Calculated properties

Formula, Symmetry, System, Functional, Total spin magnetic moment of the cell [μB], Highest spin moment of any atom [μB]
MnCu4Si2S7, "P1, triclinic", "neutral S monovacancy (V_S) (site 4 of 4), supercell of 28 atoms", r2SCAN+rVV10, 10, 4.373
AuCsS, "Cmcm, orthorhombic", "P-on-S substitution (P_S), on 1 of 8 sublattice sites", r2SCAN+D3(BJ)-ATM, 1, 0.366